DFT results

Cu1 Ti1 Zr2 (No. 99); PET-MAD-S 1.6 (machine-learned potential); Voigt–Reuss–Hill shear modulus: 34.95 GPa; E_VRH: 93.54 GPa; elastic stiffness c11: 141.0 GPa; elastic stiffness c12: 67.44 GPa; elastic stiffness c13: 82.57 GPa; elastic stiffness c33: 120.4 GPa
Au1 Mg1 P1 (No. 194); r²SCAN; mean atomic volume: 18.2 Å^3/atom
delafossite LaCuO2 (R-3m), +0.8% biaxial strain in the (10-10) plane; r²SCAN; E(ε) − E(0): 1.374 meV per atom; average in-plane stress (tensile positive): 1.508 GPa
Ba1 P6 Pt1 (No. 12); LDA (remark: doubtful: it includes the strain energy of another functional's geometry); E_form: -0.47 eV per atom
ordered SnS₀.₂Te₀.₈ (No. 44); LDA (remark: doubtful: the gap is so narrow that the bands may be crossed or inverted); theoretical E_gap: 0.13 eV
Ga6As5Sb (P3m1), on the lattice of Al6As5Sb; MACE-MPA-0+D3(BJ) (machine-learned potential); bulk elastic modulus: 70 GPa
Hf3Cr2In3 (Immm); PBEsol (remark: not the ground state); bulk elastic modulus: 111 GPa
S4 Sc5 Sn1 (No. 87), in the unit cell of Sc₅SnSe₄; r²SCAN; N(E) within ~0.2 eV of EF: 0.528 states/eV per atom